Simulation summary

At the r2SCAN level, AlBN2 [R3m] (1.5 GPa) shows an atomic volume of 8.1 Å3/atom.
At the SOGGA level, Zn2Hg4Se5Te [P3m1] (+3% equibiaxial strain in (10-10)) shows an atomic volume of 28.0 Å3/atom.